Simulation summary

## BeZnO2 [P3m1], (11-20) surface, 8.9 Å film
HSE06 hybrid DFT results
electron affinity χ: 3.03 eV